Calculated properties

[r2SCAN] calcium thorium iodide (CaThI6) [C2/m]: harmonic mean of the directional hole effective masses = 1.273 m₀
[rVV10] AgHS [Aem2] (remark: doubtful): harmonic mean of the directional hole effective masses = 0.529 m₀
[r2SCAN] Zn3Cd3S2TeSe3 [Pm]: harmonic mean of the directional hole effective masses = 0.283 m₀, mixing energy relative to Cd3Zn3S2Se4 and Cd3Zn3S2Te4 in the Pm structure = -10.18 meV per atom
[r²SCAN+D3(BJ)] Sn4SSe7 [Cm], 2D form, 2-layer-thick film: harmonic mean of the directional hole effective masses = 0.350 m₀
[TASK] gallium aluminum arsenide (GaAl2As3) [Pmn21]: harmonic mean of the directional hole effective masses = 0.286 m₀
[vdW-DF3-opt1] Si3CN4 [Pm]: harmonic mean of the directional hole effective masses = 0.595 m₀
[r2SCAN] Ca4H6BrCl [C2/m]: harmonic mean of the directional hole effective masses = 0.270 m₀, Voigt–Reuss–Hill shear modulus = 29.49 GPa, VRH-averaged elastic modulus E = 72.97 GPa, mixing energy relative to Ca2H3Br and Ca2H3Cl in the P-3m1 structure = 2.736 meV per atom, Poisson's ratio ν_H in the Hill approximation = 0.237, polycrystalline longitudinal sound velocity = 5.653 km s⁻¹
[rev-vdW-DF2] PtSn4S3Se7 [Cm] (remark: doubtful: differences from other cells or methods may come from unequal k-meshes, smearings or other settings): harmonic mean of the directional hole effective masses = 0.583 m₀